First-principles data

Within r²SCAN, KCuS2O8 in P-1 is found to have a volume of 13.5 Å³ per atom.
LaAgAu in Immm was studied in r²SCAN, where its plasma frequency equals 4.51 eV, its rms Fermi velocity equals 5.11 ×10⁵ m/s, its resistivity times mean free path equals 13.5 ×10⁻¹⁶ Ω m², its lowest plasma frequency equals 3.67 eV, its highest plasma frequency equals 5.04 eV and its resistivity times mean free path along best axis equals 10.9 ×10⁻¹⁶ Ω m².
Within r²SCAN, CuNiLa in C2/m is found to have a states at the Fermi level of 0.73 per eV per atom.
Within r2SCAN+rVV10, Bi3CaSe6 in P21/m is found to have a states at Fermi level with spin-orbit coupling of 0.38 per eV per atom.
Al3NiMn2 in P4/mmm was studied in r²SCAN, where its net moment equals 0.00 μB per atom.
Within r²SCAN, AgPt2Si4 in R-3m is found to have a states at the Fermi level of 0.28 per eV per atom.
Within r2SCAN+rVV10 shifted to the HSE06 gap, TmTl2RbCl6 in R-3 (remark: 4f levels left out) is found to have an onset of direct absorption at 1 per μm of 5.26 eV, a calculated onset above band gap of 0.18 eV, an onset of direct absorption at 10 per μm of 5.52 eV, a direct absorption at 589 nm of 0.00 per μm and an efficiency of an ideal solar cell 0.5 μm thick by direct absorption of 0.0 %.
Within r²SCAN, Ba2PtSn in P21/m is found to have an energy of formation of -0.82 eV per atom.
C3H6N4O5 in P21/c was studied in r2SCAN + SOC, where its valence spin splitting equals 0.00 meV, its valence spin splitting coefficient α equals 0.00 eV Å, its conduction spin splitting equals 0.00 meV and its conduction spin splitting coefficient α equals 0.00 eV Å.
Within HSE, FeAsO4 in Pmn21 is found to have a calculated band gap of 3.69 eV.
Within r²SCAN, VTi4Si3 in I4/mcm is found to have a reflectance (450 nm) of 50 %, a reflectance (550 nm) of 49 %, a reflectance (633 nm) of 47 % and a reflectance (650 nm) of 46 %.
RuMnBaAs2 in I-4m2 was studied in r²SCAN, where its magnetisation equals 0.28 T and its spin polarisation at Fermi level equals 7 %.